First-principles data

* V$_4$FeGaC$_2$ in P-6m2: DFT-r2SCAN carbon electric field gradient (V$_{zz}$) 0.07 ×10²¹ V/m², quadrupole asymmetry parameter for carbon 0.00
* Ra$_2$NbF$_8$ in Cm: DFT-HSE06 calculated energy gap 2.33 eV